First-principles data

- ZrLiRb2OF5 [No. 107]: r2SCAN meta-GGA (remark: without LO-TO splitting) maximum zone-center phonon frequency (no LO-TO splitting) 748 cm-1